First-principles data

crystal & space group & theory & remark & energy of mixing from Zr2SiGe and Ta2SiGe in the Pmmm structure [meV/atom] \\
\hline
orthorhombic TaZrSiGe & Pmmm & DFT-r2SCAN & doubtful: it includes the strain energy of another functional's geometry & 29.15 \\